{"formula": "MgLiCuGeSTe3", "sg": "No. 1", "xc": "HSE", "onset of the high-absorption region (α ≥ 10/μm) [eV]": 2.289, "589 nm reflectivity [%]": 25.80, "n(589 nm)": 3.026, "extinction coefficient κ (λ = 589 nm)": 0.323, "n(193 nm)": 2.300, "extinction coefficient κ (λ = 193 nm)": 1.929}